Calculations on reacted Zr(NEt2)4 (turned into C16H42N4Zr (with H2 from the slab, on O)) on (101) surface of α-cristobalite SiO2 with a single-silanol density of 4.9 nm⁻² (0.61 nm⁻² coverage) with r2SCAN on r2SCAN+rVV10 geometries (remark: other products may be lower) yield a ΔE_vac relative to the adsorbate-free surface of -1.44 eV.
Calculations on the gas-phase reaction SbH → Sb + H with PBE0-D3(BJ) yield a Sb-H internuclear distance to the outgoing ligand in the undissociated reactant of 1.716 Å, a total Wiberg-Mayer bond index to the leaving ligand of 0.99, a compliance-based force constant of the bond that breaks of 221 N/m, a q_Bader(leaving ligand) in the reactant of -0.33 e and a D_e (frozen fragment geometries) of 251 kJ/mol.
Calculations on Ta(N(CH3)2)(NH)* → Ta(NH)* + N(CH3)2* on the N-terminated ε-TaN(10-11) surface with harmonic transition-state theory on r2SCAN+rVV10//rev-vdW-DF2 (remark: the same calculation in rev-vdW-DF2 missed its lab check on barriers) yield a log10(k_f/s⁻¹) at 200 °C of 4.0, a log10(k_f/s⁻¹) at 300 °C of 5.6, a log10(k_f/s⁻¹) at 400 °C of 6.8 and a base-10 logarithm of the per-site reverse rate constant in s⁻¹ at 300 °C and unit coverages of 7.3.
Calculations on the electron-impact fragmentation of HC3N gas into the anion NCCC⁻ and the atomic cation H⁺ (parent molecule: cyanoacetylene) with r2SCAN-D4//ωB97X-D3(BJ) (remark: not checked against measurements) yield a thermochemical onset at 0 K of 14.98 eV.
With harmonic transition-state theory on r2SCAN+rVV10//rev-vdW-DF2, we obtain for SiClCH3* dissociation to CH3* and SiCl* on the silicon-terminated hexagonal MoSi2(10-11) surface (remark: the same calculation in rev-vdW-DF2 missed its lab check on barriers) a log10(k_f/s⁻¹) at 200 °C of 0.4, a log10(k_f/s⁻¹) at 300 °C of 2.5, a log10(k_f/s⁻¹) at 400 °C of 4.0 and a base-10 logarithm of the per-site reverse rate constant in s⁻¹ at 300 °C and unit coverages of 0.2.
With r2SCAN+rVV10//rev-vdW-DF2, we obtain for atomic Zn adsorbate/Co(0001) system (remark: the same calculation in rev-vdW-DF2 missed its lab check on binding energies) a harmonic Gibbs free energy of adsorption at 10 Pa and 200 °C of -0.81 eV, a harmonic Gibbs free energy of adsorption at 10 Pa and 300 °C of -0.62 eV and a harmonic Gibbs free energy of adsorption at 10 Pa and 400 °C of -0.42 eV.
Calculations on Hf0.5Zr0.5O2 in the polar orthorhombic (Pca2₁) phase with anion-site N (6.25%) and compensating vacancies on 3.12% of the O sites (no applied stress, one SQS realization with cell contents Hf16Zr16O58N4) with GGA-PBEsol (remark: not checked against measurements) yield an isotropic aggregate bulk modulus, (K_V + K_R)/2 of 215 GPa and a shear modulus (Voigt–Reuss–Hill average) of 97 GPa.
Calculations on an O atom (bonded to 3 In and 1 Zn; 3.75 Å from the defect) at an O vacancy (charge +2; the missing O was bonded to 3 In and 1 Zn; nearest metals In at 2.3 Å, Zn at 2.5 Å, In at 2.7 Å, In at 3.2 Å and In at 3.3 Å) in amorphous In-Zn-O with In:Zn = 1:2 with HSE06 on r2SCAN geometries (remark: such values missed their lab check; a learned potential made the glass) yield a ¹⁷O NMR quadrupolar coupling parameter C_Q of 5.10 MHz.
Calculations on the gas-phase reaction AsH2(NiPr2) → AsH + HNiPr2 with ωB97M-V//PBE0-D3(BJ) (remark: not checked against measurements; the products need a change of spin) yield a single-step enthalpy barrier at 298 K of 173.4 kJ/mol, a ΔG‡ (298 K, 1 bar), one step of 174 kJ/mol, a ΔG‡ (500 K, 1 bar), one step of 174 kJ/mol and a ΔG‡ (700 K, 1 bar), one step of 175 kJ/mol.
Calculations on the transition state of the gas-phase protolysis Cu(acac)2 + N2H4 → Cu(NH2NH)(acac) + Hacac (doublet path; Hacac: acetylacetone (enol), acac: acetylacetonate) with ωB97X-D3(BJ) yield a H-O distance (forming bond) of 1.12 Å and a Mayer bond order (MBO) of the H–O bond being formed of 0.69.
With PBE0-D3(BJ)//ωB97X-D3(BJ), we obtain for gaseous TiBr (name: titanium monobromide) (remark: not checked against measurements) an adiabatic ionisation energy of 7.03 eV, an EA_vert of 0.99 eV, an EA (adiabatic) of 1.03 eV and an E(neutral) − E(anion) at the anion's equilibrium geometry of 1.10 eV.
Calculations on the dissociation of ZrFCl3 into ZrCl3 and F in the gas phase with ωB97M-V//ωB97X-D3(BJ) (remark: not checked against measurements) yield a BDE(0 K) of 6.48 eV.
Calculations on Sc on C's site in 4H-SiC in P63mc (4H polytype, hexagonal (h) C site, charge +1, Sc relaxed off the site, like an interstitial beside a vacancy, no free-carrier scattering, averaged over directions) with r2SCAN + T-matrix and Boltzmann transport (remark: this method missed its lab check on dopants that give free carriers; the defect's scattering is probably a little low) yield a defect density required to reduce the lattice thermal conductivity by 10% at 300 K of 3.2e+18 per cm³ and a defect density required to reduce the lattice thermal conductivity by 50% at 300 K of 5.4e+19 per cm³.
Calculations on CHCCHCCH(ads) → CHCCHCC(ads) + H(ads) on IrAl(110) with mixed Al/Ir termination with rev-vdW-DF2 (remark: not checked against measurements) yield an energy of reaction with all species adsorbed separately of 0.14 eV.
With rev-vdW-DF2, we obtain for C on S's site in free-standing monolayer SnS (puckered) (remark: an unsure charge correction; such values missed their lab check) a charge-state transition level (−/2−) referenced to the VBM of 1.17 eV, a charge-state transition level (−/2−) under the CBM of 0.34 eV and a (-1/-2) charge transition level relative to the vacuum level of -3.63 eV.
Calculations on one impact of a neutral 15 eV He atom on clean W(100) (incident along the normal, on a line that passes 1.86 Å from W at the top and 1.99 Å from W at the top, slab at 0 K) with r2SCAN molecular dynamics (remark: one trajectory, not a mean) yield a kinetic energy of all atoms neither sputtered nor reflected at the end of the run (125 fs) of 1.94 eV, a rise in the system's potential energy when the run ends at 125 fs of 1.43 eV and a final energy loss to the surrounding solid through damping after 125 fs of 0.23 eV.
With LAK on r2SCAN geometries, we obtain for an O atom (bonded to 1 In, 2 Ga and 1 Zn; 2.67 Å from the defect) at an O vacancy (charge +2; the missing O was bonded to 2 In, 1 Ga and 1 Zn; nearest metals In at 2.3 Å, Zn at 2.5 Å, In at 3.0 Å, Ga at 3.3 Å and Ga at 3.4 Å) in a-InGaZnO4 cooled at a rate of 270 × 10¹² K/s (remark: such values missed their lab check; a learned potential made the glass; includes a lasting rearrangement of the glass) a ¹⁷O NMR quadrupolar coupling parameter C_Q of 1.15 MHz.
Calculations on the gas-phase dissociative electron attachment e⁻ + Zr(NMe2)(OH) → Zr(OH)⁻ + NMe2 with r2SCAN-D4//ωB97X-D3(BJ) (remark: not checked against measurements; a ground state's spin is unsure) yield a thermochemical onset at 0 K of 3.12 eV.
Calculations on the gas-phase dissociative electron attachment e⁻ + SnMeBr → SnBr⁻ + CH3 with ωB97M-V//ωB97X-D3(BJ) (remark: not checked against measurements) yield a thermochemical onset at 0 K of 0.97 eV.
With r²SCAN, we obtain for substitutional F at the O site in a-InGaZnO with In:Ga:Zn = 2:2:1 (O site with original O–In bond lengths of 2.10, 2.11, 2.16 and 2.65 Å, E_F at the CBM, referenced to ½F2 and ½O2) (remark: a learned potential made the glass; not checked against measurements; one site in one model; includes a lasting rearrangement of the glass) a defect formation energy E^f[X^q] for q = +1 of -1.18 eV.
With HSE06 on r2SCAN geometries, we obtain for an O atom (bonded to 1 In, 2 Ga and 1 Zn; 2.77 Å from the defect) at interstitial H (charge +1; as a hydroxyl; nearest metals In at 2.7 Å, Ga at 2.7 Å, In at 2.8 Å, In at 2.8 Å and Ga at 3.2 Å) in amorphous indium gallium zinc oxide with an atomic ratio of In:Ga:Zn = 4:2:3 (remark: such values missed their lab check; a learned potential made the glass) a ¹⁷O NMR quadrupolar coupling parameter C_Q of 3.67 MHz.
Calculations on the gas-phase dissociation MoF5(NHtBu)⁺ → MoF4(NHtBu) + F⁺ with ωB97M-V//ωB97X-D3(BJ) (remark: not checked against measurements; the ion is at best metastable) yield a 0 K dissociation energy of 11.03 eV.
Calculations on an O atom (bonded to 4 In; 3.95 Å from the defect) at an O vacancy (charge 0; the missing O was bonded to 2 In and 1 Ga; nearest metals In at 1.6 Å, In at 1.8 Å, Ga at 2.2 Å, Ga at 3.6 Å and Ga at 3.7 Å) in amorphous In-Ga-O with In:Ga = 1:1 with LAK on r2SCAN geometries (remark: such values missed their lab check; a learned potential made the glass) yield a ¹⁷O NMR quadrupolar coupling parameter C_Q of 3.04 MHz.
Calculations on the reaction Hf(MeCp)2Me(OMe) → Hf(MeCp)2(OMe)* + Me* (Hf(MeCp)2Me(OMe) = methoxo(methyl)bis(methylcyclopentadienyl)hafnium) on clean, unfunctionalized surface of amorphous Al2O3 (lateral cell area: 1.11 nm²) with rev-vdW-DF2//r2SCAN+rVV10 (remark: not checked against measurements; one patch of a glass that a learned potential made) yield a reaction energy from the separated reactants to the adsorbed products of -2.57 eV.
With B2GP-PLYP-D3(BJ)//ωB97X-D3(BJ), we obtain for the gas-phase dissociative electron attachment e⁻ + Si(CH2SiMe3)Cl3 → Si(CH2SiMe3)Cl2 + Cl⁻ (remark: not checked against measurements) a thermochemical onset at 0 K of 1.20 eV.
With rev-vdW-DF2 on r2SCAN+rVV10 geometries, we obtain for one Ar atom in Si44N62H26 model of a-SiN:H with 20% hydrogen content (energetically preferred site in one glass model, centered 2.05 Å from the nearest atom of the unperturbed network, closest approach Ar–H at 2.28 Å) (remark: not checked against measurements; the glass is a bond-switching model) a ΔE_sol (free gas → dissolved state, negative if exothermic) of 0.55 eV.
Calculations on Ga on the Zr site in ZrO2 in P4_2/nmc with r²SCAN yield a Bader charge on Ga for defect charge state q = +1 of 2.02 e, a Bader charge on Ga for defect charge state q = -1 of 1.98 e and a Bader charge on Ga for defect charge state q = -3 of 0.94 e.
Calculations on the I3 (T2) stacking fault on (0001) in AlN in P63mc with HSE06 on r2SCAN geometries (remark: not checked against measurements) yield a fault energy per unit area of 231 mJ/m².
Calculations on the recoil ejection of F from the surface of F-substituted H:Si(100)-(2×1) (1.7 F/nm² replacing H, originally one H per dimer atom) (PKA: outermost F with 1 F–Si bond to the surface, direction: outward normal, cell: 1.18 nm², temperature: 0 K) with r2SCAN molecular dynamics (remark: this method missed its lab check on differences between elements' cohesive energies; from the kinematics of one elastic head-on hit from behind, so not a sputtering threshold) yield an E_min for He ions to deliver the threshold recoil of 11.6 eV, an E_min for Ne ions to deliver the threshold recoil of 6.66 eV, an E_min for Ar ions to deliver the threshold recoil of 7.61 eV, an E_min for Kr ions to deliver the threshold recoil of 11.0 eV, an E_min for Xe ions to deliver the threshold recoil of 15.1 eV and a threshold incident electron energy E_th for knock-on ejection of 54.7 keV.
Calculations on gaseous PH2(SMe) (name: (methanethiolato)phosphine) with CCSD(T)//ωB97X-D3(BJ) (remark: not checked against measurements) yield an IP_vert of 9.28 eV and an adiabatic ionisation energy of 8.64 eV.
With HSE06+rVV10 on r2SCAN+rVV10 geometries, we obtain for single Cr adatom on a free-standing pristine 1H-MoS2 monolayer (remark: not checked against measurements; assumes that the spin changes freely) a through-sheet diffusion barrier from where the atom lands of 3.61 eV.
Calculations on substitutional Sc on the Al site with a paired N vacancy at the 180° domain boundary on the (11-20) plane in wurtzite AlN (armchair-type inversion boundary, defect complex of charge +1 at fractional coordinates (0.333, 0.667, 0) and (-0.333, 0.333, 0) of the nonpolar parent phase, one per 107 Å² of wall) with HSE06 on r2SCAN+rVV10 geometries (remark: not checked against measurements; uncorrected for its images' field, which can attract the wall) yield a binding energy of the defect to the domain wall, positive for attraction of 0.287 eV and a magnitude of the energy change of the defect from one domain to the other of 0.000 eV.